DFT results

Al10N8AsP [C222, no. 21] by PET-MAD-S 1.6 (machine-learned potential) -> elastic Debye temperature 735.1 K